DFT results

We ran r2SCAN molecular dynamics on the Si knock-on in Si (space group No. 227) (bonded to 4 Si, 144-atom cell at 0 K, kicked along [-1 -0.48 0.9], 16° from pointing at a bonded neighbour, on a line that passes 0.7 Å from the Si atom 2.3 Å ahead) and found that its peak displacement of the struck atom (6.91 eV recoil) is 0.82 Å, its peak displacement of the struck atom (8.29 eV recoil) is 0.89 Å, its peak displacement of the struck atom (9.95 eV recoil) is 1.01 Å, its peak displacement of the struck atom (11.9 eV recoil) is 1.26 Å, its peak displacement of the struck atom (13.1 eV recoil) is 1.49 Å and its peak displacement of the struck atom (14.3 eV recoil) is 1.76 Å.